DFT results

We ran r2SCAN on WMo3 (space group Cmmm) and found that its worst-axis resistivity scaling figure of merit ρ0 × λ is 7.56 ×10⁻¹⁶ Ω m².